an isolated pair of neutral N and Pt atoms, lowest electronic state found, head-on collision, by centre-of-mass energy by scalar-relativistic MP2 (remark: not checked against measurements) → classical turning point at 300 eV 0.671 Å, classical turning point at 1000 eV 0.4705 Å, classical turning point at 3000 eV 0.3166 Å
Ga-Zn-O in the amorphous phase (Ga:Zn at. ratio 1:2), O atom (bonded to 1 Ga and 3 Zn at 1.87 to 2.01 Å), defect-free, melt-quenched sample 2 by r2SCAN (remark: such values missed their lab check; a learned potential made the glass) → oxygen-17 quadrupolar coupling C_Q 1.31 MHz, η (EFG) 0.46